First-principles data

Within GGA-PBEsol, rhombohedral KNbO3 (space group No. 160) is found to have a ΔE relative to Amm2 of -0.24 meV/atom.
Sr5Bi3 (space group No. 193) (under uniaxial strain of +0.75% in the [11-20] direction) was studied in GGA-PBEsol, where its average Poisson strain equals -0.178 %.
Within GW (G0W0 from PBE), Mg2ZnO3 (space group No. 164) ((0001) in-plane biaxial strain of +2%) is found to have a calculated electronic band gap of 5.29 eV.
When LaTl3 (Pm-3m) is measured, the formation enthalpy is -43.27 kcal/mol (AuCu3 type, 298 K, DTA). Within r²SCAN, L12 LaTl3 (remark: doubtful: it includes the strain energy of another functional's geometry) is found to have a ΔEf of -0.44 eV/atom.
barium monoferrite (BaFe2S4) (space group I4/m) (+1% uniaxial strain along [100]) was studied in DFT-LDA, where its highest spin magnetic moment among all atomic sites equals 2.544 μ_B.
PbCr2GeO6 (space group No. 99) (in the unit cell of PbTi2GeO6) was studied in rev-vdW-DF2, where its magnetic moment equals 0.40 Bohr magnetons per atom.
Within PET-OMAD-S+D3(BJ) (machine-learned potential), In3GaTe2Se2 (space group No. 156) ((0001) in-plane biaxial strain of +1.6%) is found to have a V/N of 29.5 Å³ per atom.
Within GGA-PBEsol, InBPSb (space group No. 160) is found to have an aggregate shear-wave velocity VS of 2.940 km s⁻¹ and a ΘD (elastic) of 349.2 K.